trigonal Cr3ReO8 in P-3m1, #164; r2SCAN meta-GGA; ΔHf -2.07 eV atom⁻¹